Calculated properties

HSE06 ΔSCF on r2SCAN+rVV10 geometries run on HfO₂(1̄11) (monoclinic, hydroxylated, 2.3 terminal OH nm⁻² + 2.3 bridging OH nm⁻²), surface Hf atom (bonded to 6 O, and to N of the adsorbate; 1.5 Å below the adsorbate-free surface's top heavy atom; one of 2 alike) beside intact adsorbed Al(NMe2)3, at a coverage of 0.76/nm² (remark: its lab check passed, but had no case like this; less sure, as electrons probably drifted into a level that the hole pulls down; less sure for a transition metal in a compound) finished: XPS chemical shift of Hf 4f7/2 from the substrate component = 0.09 eV
HSE06-D3(BJ)//r2SCAN+rVV10 run on bare β-Si3N4(0001), reaction BCl3 → BCl2* + Cl* (dissociative adsorption), periodic cell with a 1.50 nm² cross section finished: theoretical E_LUMO − E_HOMO of the thin slab before the step (surface states counted) = 3.77 eV, pre-reaction HOMO level of the slab relative to E_vac = -6.76 eV, position of the initial slab's lowest empty electronic state relative to E_vac = -2.99 eV, theoretical HOMO–LUMO gap of the thin slab with adsorbed reaction products (including surface states) = 3.74 eV
harmonic transition-state theory on optB88-vdW//rev-vdW-DF2 run on the reaction NH3* + O* → NH2* + OH* on Al-terminated Ni2Al3(10-11) (remark: the same calculation in rev-vdW-DF2 missed its lab check on barriers) finished: 200 °C forward rate constant per site at unit coverages, log10(k/s⁻¹) = 8.9, 300 °C forward rate constant per site at unit coverages, log10(k/s⁻¹) = 9.4, 400 °C forward rate constant per site at unit coverages, log10(k/s⁻¹) = 9.8, log₁₀(k_−1/s⁻¹), reverse step, per site with θ = 1 for each reacting adsorbate, T = 300 °C = 8.6
HSE06 hybrid DFT run on low quartz (SiO₂), C-on-O substitution complexed with an O monovacancy, total spin moment of 0 μB in the +2 charge state and 1 μB in the +1 charge state (remark: an unsure charge correction; such values missed their lab check) finished: ΔE_rel at q = +2, initial geometry q = +1 = 1.09 eV, Huang–Rhys factor for lattice relaxation after the charge-state change +1 → +2, evaluated in charge state +2 = 26, effective vibrational quantum ħΩ at charge +2 along the generalized coordinate Q between charge states +2 and +1 = 32 meV, ΔE_rel at q = +1, initial geometry q = +2 = 1.32 eV, Huang–Rhys factor for lattice relaxation after the charge-state change +2 → +1, evaluated in charge state +1 = 29, effective vibrational quantum ħΩ at charge +1 along the generalized coordinate Q between charge states +2 and +1 = 37 meV
transition-state theory on HSE06-D3(BJ)//r2SCAN+rVV10 run on (001) surface of monoclinic ZrO₂, hydroxylated with 7.5 bridging OH per nm², reaction O-H* + WF6 → O-WF5* + HF (first ligand exchange), periodic cell with a 1.07 nm² cross section (remark: r2SCAN+rVV10 missed its lab check on barriers) finished: lg(r/s⁻¹) per vacant site for reaction from the gas phase at 400 °C and 1 Torr = 3.9, log10 surface reaction rate constant (s⁻¹, from the adsorbed state, 100 °C) = 0.2, log10 surface reaction rate constant (s⁻¹, from the adsorbed state, 200 °C) = 2.8, log10 surface reaction rate constant (s⁻¹, from the adsorbed state, 300 °C) = 4.5, log10 surface reaction rate constant (s⁻¹, from the adsorbed state, 400 °C) = 5.6
LAK on r2SCAN geometries run on rutile GeO₂ (P42/mnm) with a 6.25% W fraction on the Ge sublattice (2.2×10²¹ cm⁻³), neutral dopant superlattice, lattice fixed at the undoped r2SCAN value, D2h site, without SOC (remark: not checked against measurements) finished: theoretical undoped band-gap energy Eg0 = 2.866 eV
r2SCAN+rVV10 run on short-circuited Pd(001)/wurtzite AlN(0001)/Pd(001) capacitor, 8-cation-layer film, fcc Pd electrodes strained to the film's lattice, monodomain, sharp interfaces (remark: not checked against measurements) finished: normalized out-of-plane polarization P/P_bulk in the middle of the film = 99 %
PW6B95-D3(BJ)//ωB97X-D3(BJ) run on vapor-phase oxidative addition (OA) step IrH(PF₃)₃ + SiH₄ → IrH₂(SiH₃)(PF₃)₃ (remark: the same calculation in ωB97M-V missed its lab check on transition metals' reaction enthalpies) finished: heat of reaction ΔH at 298 K = -137.4 kJ/mol
DFT-LDA run on (Mg, Ti) co-doped layered hexagonal AlN with 8.33% Mg and 8.33% Ti on the cation sites, layers held flat, epitaxially strained to the (0001) plane of the wurtzite phase at +3% biaxial strain, single Al₄₀Mg₄Ti₄N₄₈ SQS (remark: not checked against measurements) finished: lattice parameter a = 3.225 Å, cell parameter c = 4.226 Å
r2SCAN meta-GGA run on B-Nb₂O₅, Ag in an interstitial position (remark: this charge state isn't settled) finished: Q_Bader(Ag), q = +3 = 1.24 e
r2SCAN+rVV10 run on gadolinium-doped HfO₂ in the polar Pca2_1 phase, Gd on 12.5% of cation sites with compensating V_O on 3.12% of O sites, biaxially strained (0%) (111) film, one Hf₂₈Gd₄O₆₂ special quasi-random supercell, monodomain state, direction 1 the long axis and direction 3 the polar axis, with P measured from fluorite finished: e33 (clamped-ion) = 0.50 C/m², e33, ionic part = -1.25 C/m², C33 at fixed internal atomic coordinates = 428 GPa
HSE06 hybrid DFT run on cubic Y₂O₃ (Ia3̄, No. 206), interstitial Cl (Clᵢ) diffusion, path: the lowest for long-range travel, charge +1 (remark: not checked against measurements) finished: migration energy ΔEm = 1.63 eV
r2SCAN+rVV10//rev-vdW-DF2 run on Al(CH₃)F₂* dissociation to AlF₂* + CH₃* on NiAl(100)-Al (remark: this method puts whole depositions too far uphill) finished: ΔE_rxn (species adsorbed separately) = 0.27 eV
LC-ωPBE-D3(BJ)/SMD//B3LYP-D4 run on In-O bond breaking by H₃PO₄(aq) in In₂O₃ modeled as an In(OH)F(H₂O)-OIn(OH)₂(H₂O) cluster, with 3 extra explicit water molecules and 1 M etchant, route where the new group first attaches to the metal (remark: this method missed its lab check; includes the metal's uptake of water; the metal may hold too few waters; forms with a further bridge, which can be much lower, were left out) finished: Gibbs energy change ΔG for forming the prereaction complex from the separated reactants at 25 °C = -100.3 kJ/mol, ΔG‡(TS1) vs. separated reactants (In–O formation, 25 °C) = -82.2 kJ/mol, ΔGPC relative to isolated reactants (T = 25 °C) = -90.6 kJ/mol
r2SCAN meta-GGA run on amorphous 2:3:1 indium-gallium-zinc oxide, O atom (bonded to 1 In and 3 Ga; 3.67 Å from the defect) at an O vacancy (charge +2; the missing O was bonded to 2 In, 1 Ga and 1 Zn; nearest metals In at 2.1 Å, Ga at 2.2 Å, In at 2.3 Å, Zn at 2.6 Å and In at 3.2 Å) (remark: not checked against measurements; a learned potential made the glass; without the cell's charged background, about 0.2 eV higher per unit of positive charge; with the core hole its sign may differ) finished: O 1s binding energy shift without final-state effects, relative to the O average in the defect-free film = 0.38 eV, initial-state O 1s core-level shift (CLS) from the same atom's binding energy in the pristine structure = -0.11 eV
r2SCAN meta-GGA run on an extra Cl atom in amorphous TiSi, in one cell, at the most stable site, with nearby atoms Ti 2.46, Ti 2.47, Ti 2.51, Ti 2.55, Ti 2.70, Ti 2.83 Å away (remark: a most stable site has a host atom moved to another place, and a lower one may have been missed; a learned potential made the glass) finished: net Bader charge of the chlorine atom = -0.96 e, estimated chlorine partial volume v_Cl = 18.6 Å3, displacement of the most displaced host atom (Si) = 3.63 Å
RPBE on rescaled r2SCAN geometries run on HfC (Fm3̄m, No. 225), Cl in an interstitial position, preferred site, Cl from HCl with H₂ evolution (remark: not checked against measurements) finished: dissolution energy neglecting zero-point vibrations = 5.54 eV, ΔE_sol (with r2SCAN ZPE correction) = 5.55 eV
B2GP-PLYP-D3(BJ)//ωB97X-D3(BJ) run on gas-phase ion-pair formation e⁻ + Cu(hfac)2 → Cu(hfac)⁺ + hfac⁻ + e⁻, hfac: hexafluoroacetylacetonato (remark: not checked against measurements) finished: minimum energy thermochemically required for the reaction at 0 K = 8.26 eV
PBEsol + Landauer transport run on Ag at the Σ13 (431)[-111] symmetric tilt grain boundary in bcc Mo, substituting for Mo, 3.95 solute atoms per nm² (remark: the same calculation in r2SCAN missed its lab check on pure metals' clean boundaries; may not be converged) finished: additional specific resistance due to the solute = 0.12 fΩ m², resistance–area product (RA) = 0.890 fΩ m², average reflection probability R = 52.2 %, area-normalized Landauer conductance = 0.5861 ×10¹⁵ S/m²
r2SCAN+rVV10 run on a shorted capacitor of wurtzite ZnO (0001) between N-ended HfN(111) electrodes, 8 cation planes thick, rock-salt HfN strained to fit the film, abrupt single-domain model (remark: not checked against measurements; an electrode reconstructed; carriers spilled into the film in r2SCAN+rVV10, so barriers and fields reflect a pinned band edge, not the interface) finished: normalized out-of-plane polarization P/P_bulk in the middle of the film = 103 %
r2SCAN on HSE06 geometries run on wurtzite AlN (P6₃mc, No. 186), Cd-on-Al substitution, charge +1, spin 1, about C1 symmetry, nucleus: Al with 4 N at 1.87 to 1.89 Å, 1.89 Å from the atom with the most spin, the lower in isotropic coupling's size of 2 such finished: quadrupole coupling constant CQ(²⁷Al) = -3.33 MHz, Voronoi spin population of the atom = -0.003 electrons
r2SCAN+rVV10 run on reconstructed fluorinated wurtzite ZnO(101̄0) surface bearing F, after adsorption of 3.0 HF molecules per nm², lateral cell area of 1.34 nm² (remark: a rebuilt layer, which a real surface needn't reach; from a provisional projection) finished: ⟨ICOHP⟩ of intact O–Zn back bonds, before modification, surface O sites taking up 1 added H = -2.03 eV
HSE06 on r2SCAN+rVV10 geometries run on wurtzite Al0.75Sc0.25N with Mg on 8.33% of the cation sites and Ti on 8.33% of the cation sites, stress-free, one quasi-random Al28Sc12Ti4Mg4N48 cell (remark: this method missed its lab check) finished: theoretical band gap (counting any defect levels) = 3.10 eV
HISS + one-dimensional multiphonon theory with HSE06 coupling run on fluorite CaF₂, F self-interstitial, total spin moment of 0 μB in the +1 charge state and 1 μB in the 0 charge state (remark: the spin is unsure; may be a broken-symmetry spin state; one vibration describes it poorly; the carrier changes its orbital on the way; such values missed their lab check badly, and real capture can be far faster) finished: direct NMP hole capture cross section, 300 K, charge state 0 = 3.5e-21 cm²
LAK ΔSCF on r2SCAN geometries run on a-Al₂O₃ between two TiN(001) contacts (5.2 extra O/nm²), O atom (bonded to 3 Al at 1.73 to 1.90 Å; 2.8 Å from the defect's centre; 3.5 Å into the amorphous Al2O3 from the electrode's outer plane) at interstitial O (1.7 Å into the amorphous Al2O3 from the electrode's outer plane) in a stack (remark: atoms' shifts narrowly missed their lab check; one small model of the interface; the stack has a lower, rebuilt form; includes a wider rearrangement of the stack; atoms move off their sites) finished: change in the same atom's O 1s binding energy on introducing the defect = 0.04 eV
HSE06 ΔSCF on r2SCAN geometries run on 4H-SiC (P63mc), P on Si's site next to Ti on Si's site, 4H polytype, charge +1, on the Si site with 4 C at 1.88 to 1.89 Å, atom: Ti with 4 C at 1.99 to 2.05 Å, part of the defect (remark: such values missed their lab check, which had only other elements) finished: Ti 2p BE shift referenced to the titanium-on-silicon defect with charge 0 = 0.48 eV
optB88-vdW on rev-vdW-DF2 geometries run on bare Rh(111) substrate, ordered monolayer of the alcohol C18H38O (R-OH → RO* + ½ H2, R = octadecyl), 4.6 molecules/nm², 2 per cell (remark: this kind of calculation missed its lab check; such changes were mostly too negative; noisy by about 0.05 eV) finished: work-function modification Δϕ due to the coating = -1.40 eV
r2SCAN+rVV10//rev-vdW-DF2 run on SiH₃CH₃* → SiH₂CH₃* + H* on Si/Ti-terminated Ti₅Si₃(0001) (remark: the same calculation in rev-vdW-DF2 missed its lab check; run without spin, with rev-vdW-DF2's change with spin added; the program warned about an electronic state; it probably has a faster way to split) finished: activation energy from the adsorbed reactant = 0.49 eV, apparent activation barrier, referenced to the gas-phase reactant = -2.17 eV
r2SCAN+rVV10 run on Si0.5Ge0.5(100)-(2×1), with one H on each dimer atom, etch step (*Ge)2(*SiH)Ge• + HCl(g) → (*Ge)2(*SiH)GeCl + H(g) (the dangling bond taking Cl from HCl), 1.22 nm² cell (remark: one random arrangement of the alloy) finished: change in zero-point energy from the adsorbed reactant to the transition state = -0.15 eV, ZPE correction to the transition-state energy relative to the separated reactants = -0.14 eV, zero-point contribution to the adsorption energy of the reactant = 0.02 eV, zero-point energy correction to the reaction energy from separated reactants to separated products = -0.15 eV
DLPNO-CCSD(T)/CBS//B3LYP-D4 plus ωB97M-V/SMD solvation run on the aqueous cleavage of the Si-Si bond of Si(SiH3)(OH)2-SiH3 (a cluster model of silicon) by OH⁻, 4 further explicit waters, etchant at 1 mol/L, associative path (remark: this method missed its lab check; the change with temperature is unreliable) finished: lg(k/s⁻¹) per bond from Eyring theory at 80 °C and c(etchant) = 1 mol/L = 3.6
r2SCAN ΔSCF on r2SCAN+rVV10 geometries run on adsorbate-free Ru(0001), C atom (in C8H20N2Si; bonded to 3 H and C; C-C 1.53 Å; one of 3 alike) of reacted SiH2(NHtBu)2 (split into C8H21N2Si (on Ru) and H (on Ru)), at a coverage of 0.63/nm² (remark: not checked against measurements; other products may be lower; a charge-transfer final state, so the main line may lie higher) finished: core-level C 1s binding-energy shift (relative to C bonded to 3 H and C in gaseous SiH2(NHtBu)2, after adding the adsorbate-free surface's work function) = -0.43 eV
r2SCAN+rVV10 run on a shorted capacitor of monoclinic (P21/c) Hf0.5Zr0.5O2 (001) between O-ended IrO2(100) electrodes, 8 cation planes thick, ordered alloy, clamped to the polar phase's lattice, twofold axis a along the polar phase's long axis, rutile IrO2 strained to fit the film, abrupt single-domain model, planes counted from an interface, mean of both sides (remark: not checked against measurements) finished: average cation Bader charge in cation layer 1 = 2.63 e, average cation Bader charge in cation layer 2 = 2.66 e, average cation Bader charge in cation layer 3 = 2.66 e, average cation Bader charge in cation layer 4 = 2.66 e